Simulation summary

Mg at the [1-100](11-23) STGB in hcp Ru (tilt axis [1-100], boundary plane (11-23)), A = 0.83 nm² per solute / RPBE (remark: the same calculation in r2SCAN missed its lab check) / minimum segregation energy over all sites, relative to a substitutional site in bulk Ru (negative if bound) -1.23 eV
m-phase ZrO2 (P21/c) containing calcium at 3.12% and tungsten at 3.12% of all cations, fully relaxed Zr30CaWO64 supercell, one special quasi-random structure / r2SCAN+rVV10 (remark: not checked against measurements) / orientationally averaged ε∞ 4.93
α-cristobalite SiO2(101) with 4.9 single silanols per nm², band of the Si-O stretch of OH bonded to Si (the higher in wavenumber of 2 such; one mode per cell) at the reacting site before the step O-Hf(C5H5)(NMe2)2* → O-HfH(C5H5)(NMe2)* + MeN=CH2 (earlier: HfCp(NMe2)3 binds at O-H and loses NMe2 as HNMe2), 1.6 nm² cell / rev-vdW-DF2 (remark: not checked against measurements) / IR band intensity per simulation cell (electric field along the surface normal) 57 km/mol
otherwise unpassivated GaAs(110) surface, reaction CH3* → CH2* + H* (decomposition of an adsorbed fragment; the group's H moves to a surface Ga atom that is two bonds from its site, and its C atom bonds to a surface As atom that is bonded to its site) at two bonded surface atoms (Ga-CH3 and As-H), surface cell area 1.35 nm² / RPBE//r2SCAN+rVV10 (remark: r2SCAN+rVV10 missed its lab check on barriers) / barrier height 3.20 eV / reverse barrier height Eb,rev 1.79 eV
amorphous In-Zn oxide (In:Zn = 2:1), Zn atom (neighbours O at 1.92, 1.94 and 2.02 Å; H at 1.62 Å; nearest metal Zn at 2.61 Å; 1.62 Å from the defect) at interstitial H (charge -1; as H on metal; nearest metals Zn at 1.6 Å, Zn at 1.7 Å, In at 2.9 Å, In at 3.3 Å and Zn at 3.6 Å) / LAK ΔSCF on r2SCAN geometries (remark: not checked against measurements; a learned potential made the glass; usually not the lowest form at this charge; includes a lasting rearrangement of the glass; without the cell's charged background, about 0.2 eV higher per unit of positive charge) / Zn 2p chemical shift in binding energy, referenced to the average of all Zn sites in the defect-free film 0.27 eV
ZnInGaO4 (R3m), Au on In's site, ordered model, charge +2, no free-carrier scattering, 1e20 defects/cm³ / PBEsol (partly with r2SCAN force constants) + T-matrix and Boltzmann transport (remark: the same calculation in r2SCAN missed its lab check on dopants that give free carriers; the defect's scattering is probably a little low; the change in the bonds probably reaches beyond the atoms calculated; the real, disordered material conducts heat much less well) / mean phonon-defect scattering rate τ⁻¹ at a frequency of 0.5 THz 0.046 ns⁻¹ / mean phonon-defect scattering rate τ⁻¹ at a frequency of 1 THz 0.68 ns⁻¹ / mean phonon-defect scattering rate τ⁻¹ at a frequency of 1.5 THz 3.6 ns⁻¹
amorphous gallium-zinc oxide (1:1 Ga:Zn), Zn atom (bonded to 4 O at 1.93 to 2.03 Å) (the higher in coupling of 2 such), non-defective cell, melt-quench realization 4 / r2SCAN with semicore states (remark: such values missed their lab check; a learned potential made the glass) / ⁶⁷Zn quadrupole coupling C_Q (eQV_zz/h) 17.1 MHz
monoclinic ZrO2 (P21/c), Ca on Zr's site next to Ta on Zr's site, charge 0, spin 1/2, about C1 symmetry, nucleus: Ca with 7 O at 2.25 to 2.41 Å, part of the defect, 2.28 Å from the atom with the most spin / DD-PBE0 on HSE06 geometries (remark: this charge is never the stable one) / eQV_zz/h for ⁴³Ca 1.54 MHz / spin-up minus spin-down electron count in the atom's Voronoi cell -0.002 electrons
orthorhombic ZrSi2 (Cmcm, no. 63), zirconium-site niobium (NbZr) / optB86b-vdW on r2SCAN geometries (remark: not checked against measurements) / solution energy of Nb relative to bulk Nb and bulk Zr 1.01 eV
the reaction Rh(C2H4)2(acac)* → Rh(CH3C(O)CHC(CH2)O)(C2H4)2* + H* on Rh(211) precovered with 4.5 Si per nm², 1.78 nm² cell, acac: acetylacetonate / RPBE//rev-vdW-DF2 / forward barrier Ea,fwd, referenced to the adsorbed reactant 0.72 eV / ETS − E(gas-phase reactant) 0.81 eV
La2Si2O7 (amorphous), one Kr atom / r2SCAN on r2SCAN+rVV10 geometries (remark: not checked against measurements; a learned potential made the glass; in some cells a lower path may be missing, or the top is approximate, as no saddle converged, or what the saddle joins is unconfirmed, or one of the path's saddles is unconfirmed, so the barrier may be too low, or the energy may include a settling of the glass, or the gas only turns or shifts at the saddle, or counted from a lower form of the glass) / activation energy for diffusion, from the most stable site to the top of the easiest path through the glass (median of 5 cells) 3.01 eV
hydroxylated hexagonal La2O3(0001) at a coverage of 10.0 OH per nm², reaction O-Ta(NtBu)(NEt2)2* + H2O → O-Ta(NtBu)(NEt2)(OH)* + HNEt2 (co-reactant's ligand exchange; following O-H* + Ta(NtBu)(NEt2)3 → O-Ta(NtBu)(NEt2)2* + HNEt2; the grafted Ta is bonded to one O and one OH of the surface), surface cell area 1.20 nm² / r2SCAN+rVV10 / bond distance of the new Ta-O bond in the product state 2.05 Å
amorphous indium-zinc oxide (5:1 In:Zn), In atom (bonded to 6 O; 3.07 Å from the defect) at an O vacancy holding two H (charge 0; as two H on metals; the missing O was bonded to 3 In; nearest metals In at 1.8 Å, In at 2.3 Å, In at 2.4 Å, In at 3.1 Å and In at 3.3 Å) / HSE06 on r2SCAN geometries (remark: such values missed their lab check, which had only other elements; a learned potential made the glass) / indium-115 quadrupolar coupling C_Q -160 MHz
GdScO3 in its perovskite form, coherent (111) film at -2% biaxial strain, one P21/c domain, pseudocubic axes a, b, c from shortest to longest, 0 K, strain held constant / r2SCAN+rVV10 with PBEsol's Born charges and ε∞ (remark: not checked against measurements) / large-signal out-of-plane permittivity over ±1 MV/cm 24.5 / change in out-of-plane polarization from 0 to 1 MV/cm 2.08 μC/cm² / out-of-plane energy storage density at 1 MV/cm 1.03 J/cm³
wurtzite ZnO (P63mc), Bi on Zn's site, charge +1 / PBEsol (partly with r2SCAN force constants) + T-matrix (remark: not checked against measurements; the defect's scattering is probably a little low; a charged defect's resonance can depend on the cell's size) / lowest phonon resonance frequency (sharp or broad resonance) in the scattering phase shifts 1.4 THz
Ruddlesden-Popper Sr5Ti4O13 with 2 Zr for Ti in 2 formula units, lowest arrangement found, stress-free, space group Cc, the ideal Ruddlesden-Popper cell's axes a ≤ b / r2SCAN+rVV10 (remark: not checked against measurements) / cell length a 3.935 Å / cell parameter along the b axis 3.935 Å / length of lattice vector c 36.392 Å / V/Z 281.80 Å³ / ⟨B–X–B⟩ angle (B = octahedral cation, X = bridging anion) 171.1 deg